Simulation summary

[r2SCAN] orthorhombic Ca2InGe (No. 38): resistivity times mean free path along worst axis = 169 ×10⁻¹⁶ Ω m²
[r2SCAN] orthorhombic NiIr2 (No. 63): mean Bader charge (Ni) = 0.28 e, mean Bader charge (Ir) = -0.14 e